atomic N adsorbed on AlN(10-10), with one NH2 on each top Al and one H on each top N, coverage 1.08 per nm² by r2SCAN+rVV10 (remark: at best metastable, as a reacted form is lower in r2SCAN+rVV10) -> shortest nonbonded N···H distance between adsorbate N and surface H 2.42 angstrom